Calculated properties

tetragonal Ca4GeS5 (I4), (100) surface plane, 8.9 Å thick by HSE06 hybrid DFT → calculated energy band gap 3.2 eV
MoO3 (Pnna), neutral F interstitial, 32-atom cell, O-rich by DFT (PBEsol) → E_f 0.7 eV
Zr7TiN8 (P4/mmm), neutral N vacancy (site 3 of 4), 32-atom cell by r2SCAN meta-GGA → average outward breathing displacement of the defect's nearest neighbours 0.051 Å, largest displacement magnitude among host-lattice atoms 0.108 Å
cubic Fr2KAlCl6 (Fm-3m), (110) surface plane, 15.0 Å thick by HSE06 hybrid DFT → calculated energy band gap 5.3 eV
hexagonal MgCdZnSe3 (P63mc), neutral Zn_Cd defect, 36-atom supercell, elemental reference states by PET-MAD-S 1.6 (machine-learned potential) → E_f -0.3 eV
hexagonal Pt2B (P63/mmc) by DFT-LDA → density of states within about 0.4 eV of the Fermi energy 0.503 states/eV per atom
tetragonal CaMnIrGe2 (I-4m2) by PBEsol+DMFT → maximum long-time d-shell magnetic moment in the paramagnetic phase 2.674 Bohr magnetons, largest unscreened (instantaneous) d-shell local moment 3.032 Bohr magnetons
orthorhombic In2Te (Cmcm), (100) surface plane, 4.3 Å thick by DFT (PBEsol) → surface energy 0.3 J/m2
trigonal TaWN2 (P3m1), (11-20) surface plane, 6.0 Å thick by r2SCAN meta-GGA (remark: doubtful: the cells may differ in a second way, such as a distortion that only some of them made, so their differences needn't come from the stated change) → surface energy 1.2 J/m2
monoclinic ordered WSe1.5Te0.5 (P2/m), free-standing 2D crystal, 2-layer slab by sX-LDA → calculated energy band gap 1.3 eV
beta-Ge3N4 (P63/m), Zn substituting for Ge, 1 in 18 by SOGGA (remark: doubtful: it includes the strain energy of another functional's geometry) → substitutional energy 3.7 eV
orthorhombic MgNiIn (Pnma), (010) surface plane, 6.4 Å thick by rev-vdW-DF2 → WF 4.1 eV